{"compound": "Mg3SiGe", "space_group": "Pmc21", "method": "AM05", "remark": "doubtful: it includes the strain energy of another functional's geometry", "enthalpy of mixing ΔH_mix from the P4/mbm end members Mg3Si2 and Mg3Ge2 [meV per atom]": 3.378}
{"compound": "ordered Mg3Si0.5Ge1.5", "space_group": "Amm2", "method": "LAK", "remark": "doubtful: it includes the strain energy of another functional's geometry", "enthalpy of mixing ΔH_mix from the P4/mbm end members Mg3Si2 and Mg3Ge2 [meV per atom]": 3.201}
{"compound": "ordered Mg3Si1.5Ge0.5", "space_group": "Amm2", "method": "LDA", "remark": "doubtful: it includes the strain energy of another functional's geometry", "enthalpy of mixing ΔH_mix from the P4/mbm end members Mg3Si2 and Mg3Ge2 [meV per atom]": 2.220}